At the HSEsol level, the (0 1 0) face of CuNiLaCa (Amm2) (7.9 Å film) shows a work function of 3.07 eV.

At the r²SCAN level, the (010) surface of WAlO4 (P21/c) (9.0 Å film) shows a work function of 4.78 eV.

At the LDA level, the (0 1 0) face of IrTi3 (Immm) (4.4 Å film) shows a work function of 3.82 eV.

At the r²SCAN level, the (0 1 0) face of W2Si3Ge (Amm2) (4.6 Å film) shows a work function of 4.54 eV.

According to PBEsol, the (1 1 0) face of Mn2Ti7 (C2/m) (11.5 Å film) has a work function of 3.64 eV.

According to optB88-vdW, the (1 0 1) face of In2Pd4La (I4/mmm) (4.4 Å film) has a work function of 4.53 eV.

At the r²SCAN level, a (0001) surface slab of LaMg3 (about 8 Å thick, with Cd for the outermost La) shows a work function of 3.44 eV.

At the HSE12s level, the (1 1 0) face of Zr2Hf3CN4 (I4/mmm) (6.8 Å film) (remark: doubtful) shows a work function of 2.23 eV.

At the rev-vdW-DF2 level, the (101) surface of Ta5Ga3 (I4/mcm) (11.3 Å film) shows a work function of 4.45 eV.

At the r²SCAN level, the (11-20) face of Zn2Au4YMg (R-3m) (11.2 Å film) shows a work function of 4.21 eV.

According to LDA, the (10-10) face of Bi2AsTe (R-3m) (6.5 Å film) has a work function of 4.43 eV.

At the HSE06 level, the (1 1 0) face of Sn4Zn2Sr3 (C2/m) (8.7 Å film) shows a work function of 3.24 eV.